Simulation summary

Task: estimate the LAK on r²SCAN geometries result for a Ga atom (neighbours O at 1.85, 1.88 and 1.89 Å; H at 1.60 Å; nearest metal In at 3.04 Å; 1.6 Å from the defect) at an O vacancy holding one H (charge 0; as H on metal; the missing O was bonded to 2 Ga and 1 Zn; nearest metals Ga at 1.8 Å, Ga at 1.9 Å, Zn at 2.1 Å, Zn at 3.5 Å and In at 3.7 Å) in amorphous InGaZnO_x (In/Ga/Zn molar ratio 1/4/1) (remark: a learned potential made the glass; it may ionize in a larger cell; this form is never the stable one in HSE06).
Answer: atomic s spin population ρs in the PAW sphere 0.067 electrons, p-projected spin density integrated over the atomic PAW sphere 0.051 electrons and spin-up minus spin-down d occupation in the atom's PAW sphere 0.000 electrons

Task: estimate the DFT-r2SCAN result for an H atom (neighbours Ga at 1.60 Å (which has 3 O); nearest O at 2.67 and 2.68 Å) at an O vacancy holding one H (charge 0; as H on metal; the missing O was bonded to 1 In and 2 Ga; nearest metals Ga at 2.0 Å, Ga at 2.3 Å, In at 2.4 Å, In at 2.7 Å and In at 3.5 Å) in amorphous In-Ga oxide (In:Ga = 1:1) (remark: a learned potential made the glass; this form is never the stable one in HSE06).
Answer: atomic s spin population ρs in the PAW sphere 0.014 electrons

Q: What does HSE06 on r²SCAN geometries give for an O atom (neighbours Ga at 1.82 Å (which has 4 O), In at 2.10 Å (6 O), In at 2.17 Å (3 O); 2.78 Å from the defect) at an O vacancy with one H 3.0 Å away (charge 0; as H on metal; the missing O was bonded to 2 Ga and 1 Zn; the metals nearest to the vacant site are Zn at 2.1 Å, In at 2.1 Å, In at 2.5 Å, Ga at 3.2 Å and Ga at 3.6 Å) in amorphous InGaZnO_x (In/Ga/Zn molar ratio 2/3/1) (remark: a learned potential made the glass; this form is never the stable one in HSE06)?
A: The atomic s spin population ρs in the PAW sphere is 0.008 electrons and the p-projected spin density integrated over the atomic PAW sphere is 0.050 electrons.

Q: What does DFT-r2SCAN give for an H atom (neighbours In at 1.80 Å (which has 4 O), Zn at 1.85 Å (3 O); nearest O at 2.80 and 2.81 Å) at an O vacancy holding one H (charge 0; as H on metal; the missing O was bonded to 2 In and 1 Zn; nearest metals Zn at 1.8 Å, In at 1.8 Å, In at 3.3 Å, Ga at 3.5 Å and In at 3.5 Å) in amorphous In-Ga-Zn oxide (In:Ga:Zn = 4:2:3) (remark: a learned potential made the glass; it may ionize in a larger cell; this form is never the stable one in HSE06)?
A: The atomic s spin population ρs in the PAW sphere is 0.006 electrons.